Computed values

At the r2SCAN level, the monoclinic Nb2S5(100) surface (C2, monoclinic) (slab thickness = 15.6 Å) shows an ionization potential of 6.53 eV.